Calculated properties

Task: estimate the r2SCAN result for the Rh/Ti/Rh trilayer of fcc Rh(111) and hcp Ti(0001), the Ti being 2 atomic planes thick (listed from the bottom up, matched at 16:13:16 surface cells, strained by up to 1%, each crystal's close-packed rows turned from the last one's by 14° then 14°, the two leads twinned) (remark: an idealized interface; a lower structure may exist).
Answer: interlayer distance between Ti and the upper Rh 2.10 Å and min. Ti-Rh bond distance (Ti to top Rh) 2.30 Å